r²SCAN predicts that BaBe2TiO5 (space group R3m, No. 160) has a magnetic moment of 0.00 μ_B/atom.